First-principles data

compound	space group	system	functional	remark	result
polar orthorhombic HfO2	Pca21	Mg on the Hf site complexed with Si on the Hf site, most favourable atomic arrangement for each defect charge	r2SCAN	not checked against measurements	relaxation volume (charge -3, Fermi level at the valence band top) 6.8 Å³; relaxation volume (charge -3, Fermi level at the conduction band bottom) 1.4 Å³
tetragonal MoSi2	-	antisite Mo on the Si sublattice	RPBE	not checked against measurements	relaxation volume 7.1 Å³; change in the total moment from the defect 0.0 μB; slope of the formation energy with tensile biaxial strain in the (001) plane -119 meV/%; slope of the formation energy with tensile strain under uniaxial stress along [100] -45 meV/%
zincblende SiGe	-	germanium–silicon divacancy, ordered alloy, lowest-energy configuration for each charge state	r2SCAN	the spin is unsure; not checked against measurements	relaxation volume (charge -3, Fermi level at the valence band top) -32.7 Å³; relaxation volume (charge -3, Fermi level at the conduction band bottom) -24.2 Å³; slope of the formation energy with tensile biaxial strain in the (001) plane (charge -3, Fermi level at the valence band top, minimum over orientations) 186 meV/%; slope of the formation energy with tensile biaxial strain in the (001) plane (charge -3, Fermi level at the valence band top, maximum over orientations) 242 meV/%; slope of the formation energy with tensile strain under uniaxial stress along [110] (charge -3, Fermi level at the valence band top, minimum over orientations) 64 meV/%; slope of the formation energy with tensile strain under uniaxial stress along [110] (charge -3, Fermi level at the valence band top, maximum over orientations) 163 meV/%
hexagonal GaN	-	N self-interstitial complexed with the N self-interstitial, most favourable atomic arrangement for each defect charge	DD-r2SCAN	not checked against measurements	relaxation volume (charge +1, Fermi level at the valence band top) 19.2 Å³; relaxation volume (charge +1, Fermi level at the conduction band bottom) 25.2 Å³; slope of the formation energy with tensile biaxial strain in the (001) plane (charge +1, Fermi level at the valence band top) -607 meV/%; slope of the formation energy with tensile strain under uniaxial stress along [100] (charge +1, Fermi level at the valence band top, minimum over orientations) -291 meV/%; slope of the formation energy with tensile strain under uniaxial stress along [100] (charge +1, Fermi level at the valence band top, maximum over orientations) -38 meV/%
wurtzite AlN	P63mc	vacancy of Al, in its lowest form at each charge	r2SCAN	not checked against measurements	relaxation volume (charge -3, Fermi level at the valence band top) 6.6 Å³; relaxation volume (charge -3, Fermi level at the conduction band bottom) -13.6 Å³; slope of the formation energy with tensile biaxial strain in the (001) plane (charge -3, Fermi level at the valence band top) -515 meV/%; slope of the formation energy with tensile strain under uniaxial stress along [100] (charge -3, Fermi level at the valence band top) -184 meV/%
hafnon (HfSiO4)	-	La interstitial, lowest-energy structure on the migration pathway	PBEsol	not checked against measurements	relaxation volume (charge +3, Fermi level at the valence band top) 22.3 Å³; relaxation volume (charge +3, Fermi level at the conduction band bottom) 33.3 Å³
4H-SiC	P63mc	interstitial K, in the lowest form on its migration path	r2SCAN	depends on the cell's size; not checked against measurements	relaxation volume (charge +1, Fermi level at the valence band top) 20.2 Å³; relaxation volume (charge +1, Fermi level at the conduction band bottom) 20.6 Å³
diamond cubic Si	-	Mg interstitial, most favourable atomic arrangement for each defect charge	r2SCAN	-	relaxation volume (charge +2, Fermi level at the valence band top) 14.1 Å³; relaxation volume (charge +2, Fermi level at the conduction band bottom) 8.4 Å³; slope of the formation energy with tensile biaxial strain in the (001) plane (charge +2, Fermi level at the valence band top) -108 meV/%; slope of the formation energy with tensile strain under uniaxial stress along [110] (charge +2, Fermi level at the valence band top) -51 meV/%
diamond (C)	-	As–vacancy pair, most favourable atomic arrangement for each defect charge	DD-r2SCAN	-	relaxation volume (charge +1, Fermi level at the valence band top) 5.3 Å³; relaxation volume (charge +1, Fermi level at the conduction band bottom) 6.2 Å³; slope of the formation energy with tensile biaxial strain in the (001) plane (charge +1, Fermi level at the valence band top) -277 meV/%; slope of the formation energy with tensile strain under uniaxial stress along [110] (charge +1, Fermi level at the valence band top, minimum over orientations) -293 meV/%; slope of the formation energy with tensile strain under uniaxial stress along [110] (charge +1, Fermi level at the valence band top, maximum over orientations) 18 meV/%
beta-Si3N4	-	Au interstitial, lowest-energy structure on the migration pathway	PBEsol	not checked against measurements	relaxation volume (charge -1, Fermi level at the valence band top) 4.6 Å³; relaxation volume (charge -1, Fermi level at the conduction band bottom) 2.5 Å³
hexagonal Al3Ir	P63/mmc	Al self-interstitial	r2SCAN	the lattice has imaginary phonons in one or more functionals; a host atom left its site as it relaxed; may depend on the cell's size; another form has nearly the same energy	relaxation volume (192-site supercell) 14.7 Å³; distance from the defect atom to the nearest Al atom 2.43 Å
quartz (SiO2)	P3221	B on the Si site complexed with C on the Si site, most favourable atomic arrangement for each defect charge	DD-r2SCAN	the pair may not be bound; not checked against measurements	relaxation volume (charge -1, Fermi level at the valence band top) -47.4 Å³; relaxation volume (charge -1, Fermi level at the conduction band bottom) -68.1 Å³; slope of the formation energy with tensile biaxial strain in the (001) plane (charge -1, Fermi level at the valence band top) 175 meV/%; slope of the formation energy with tensile strain under uniaxial stress along [100] (charge -1, Fermi level at the valence band top, minimum over orientations) 46 meV/%; slope of the formation energy with tensile strain under uniaxial stress along [100] (charge -1, Fermi level at the valence band top, maximum over orientations) 108 meV/%
alpha-Al2O3	-	Y on the Al site complexed with a vacancy on the Al sublattice, lowest-energy structure on the migration pathway	r2SCAN	a rival form or path lies close; not checked against measurements	relaxation volume (charge -3, Fermi level at the valence band top) 17.2 Å³; relaxation volume (charge -3, Fermi level at the conduction band bottom) -6.7 Å³
khatyrkite (CuAl2)	-	Mg on the Al site	PBEsol	not checked against measurements	relaxation volume 3.7 Å³; slope of the formation energy with tensile biaxial strain in the (001) plane -47 meV/%; slope of the formation energy with tensile strain under uniaxial stress along [100] -15 meV/%
α-Ti	P63/mmc	interstitial O, in the lowest form on its migration path	r2SCAN	the same calculation in PBEsol missed its lab check	relaxation volume 3.5 Å³
monoclinic InGaZnO4	P2/m	zinc divacancy, ordered cation sublattice, most stable configuration taken separately for each charge state	r2SCAN	the pair may not be bound; not checked against measurements	relaxation volume (charge -3, Fermi level at the valence band top) -3.3 Å³; relaxation volume (charge -3, Fermi level at the conduction band bottom) -12.8 Å³